We ran RPBE on intergranular diffusion of In along the Σ5 (310)[001] symmetrical tilt boundary in fcc Cu (remark: the same calculation in r2SCAN missed its lab check) and found that its E_seg relative to the most stable bulk Cu site (negative = bound) is -0.89 eV.